At the PBEsol level, a neutral Sn-site vacancy (V_Sn) (site 1 of 2) in CSn in P63mc (32-atom host supercell, C-rich regime) shows a formation energy of 7.8 eV.
According to BLYP, GeO8SiSn2 in Pmmm has a volume of 12 Å³/atom.
At the LDA level, a Sb-on-Te substitution (Sb_Te) in BeCdSeTe in P3m1 (1 of 9 replaced) shows a calculated widest gap near the Fermi level of 0.791 eV and a calculated gap between filled and empty levels of 0.000 eV.
According to r²SCAN, a neutral Li interstitial (Li_i) in frankdicksonite (BaF2) (periodic cell with 24 atoms) has a net spin moment of the cell of 1 μB and a largest spin moment on one atom of 0.033 μB.